{"compound": "Ta₂S₃", "space_group": "P2₁/m", "method": "PBEsol", "density of states N(E) averaged over approximately EF ± 0.2 eV [states/eV per atom]": 0.395, "Voigt–Reuss–Hill shear modulus [GPa]": 60.56, "Young's modulus (Voigt–Reuss–Hill average) [GPa]": 153.4, "Poisson's ratio (Voigt–Reuss–Hill average)": 0.267, "longitudinal sound velocity vl (polycrystalline) [km/s]": 4.624, "polycrystalline transverse sound velocity [km/s]": 2.607}
{"compound": "MgAg2In", "space_group": "Fm-3m", "system": "(110) surface, 9.4 Å film", "method": "PBEsol", "density of states N(E) averaged over approximately EF ± 0.2 eV [states/eV per atom]": 0.289}
{"compound": "Ti₂RhC(11-20) surface", "space_group": "R-3m", "system": "4.4 Å film", "method": "AM05", "density of states N(E) averaged over approximately EF ± 0.2 eV [states/eV per atom]": 1.039}
{"compound": "YGe", "space_group": "Pnma", "method": "HSEsol", "density of states N(E) averaged over approximately EF ± 0.2 eV [states/eV per atom]": 0.365}
{"compound": "niobium(III) oxide (Nb₂O₃)", "space_group": "C2/c", "method": "r2SCAN", "density of states N(E) averaged over approximately EF ± 0.2 eV [states/eV per atom]": 0.233}
{"compound": "La₂RhPdGe₄(110) surface", "space_group": "Amm2", "system": "4.6 Å film", "method": "optB88-vdW", "density of states N(E) averaged over approximately EF ± 0.2 eV [states/eV per atom]": 0.717}
{"compound": "Sc₂RuCo(110) surface", "space_group": "Fm-3m", "system": "8.8 Å film", "method": "WC", "density of states N(E) averaged over approximately EF ± 0.2 eV [states/eV per atom]": 1.100}
{"compound": "La₃Pd₂Sn₄(010) surface", "space_group": "C2/m", "system": "9.4 Å film", "method": "r2SCAN", "density of states N(E) averaged over approximately EF ± 0.2 eV [states/eV per atom]": 0.573}
{"compound": "Sc₂MoGa₅(100) surface", "space_group": "I4mm", "system": "15.3 Å film", "method": "HSE03", "density of states N(E) averaged over approximately EF ± 0.2 eV [states/eV per atom]": 0.343}
{"compound": "Y2ZnAl", "space_group": "P4/mmm", "system": "(110) surface, 10.0 Å film", "method": "PBEsol", "density of states N(E) averaged over approximately EF ± 0.2 eV [states/eV per atom]": 0.943}
{"compound": "ordered Hf₀.₅Zr₀.₅STe", "space_group": "C2/m", "system": "sheet, 1 layer", "method": "rVV10", "density of states N(E) averaged over approximately EF ± 0.2 eV [states/eV per atom]": 0.157}
{"compound": "Zr2NbIn", "system": "(110) film, about 12 Å thick, with Al for the outermost In", "method": "rev-vdW-DF2", "density of states N(E) averaged over approximately EF ± 0.2 eV [states/eV per atom]": 1.152}
{"compound": "Cs₂TcF₆(11-20) surface", "space_group": "P-3m1", "system": "12.4 Å film", "method": "r2SCAN+SOC", "remark": "doubtful: the average over energy may be far from the value at the Fermi level itself, and can even change the other way", "density of states N(E) averaged over approximately EF ± 0.2 eV [states/eV per atom]": 1.543}
{"compound": "Ca₃Mg₄La", "space_group": "P4/mmm", "method": "OFR2", "density of states N(E) averaged over approximately EF ± 0.2 eV [states/eV per atom]": 1.020}
{"compound": "In₈GaBi₂(001) surface", "space_group": "Immm", "system": "8.1 Å film", "method": "r2SCAN", "density of states N(E) averaged over approximately EF ± 0.2 eV [states/eV per atom]": 0.548}
{"compound": "TiCo6Al5", "space_group": "Cmmm", "system": "(010) surface, 18.1 Å film", "method": "HSE06", "density of states N(E) averaged over approximately EF ± 0.2 eV [states/eV per atom]": 0.275}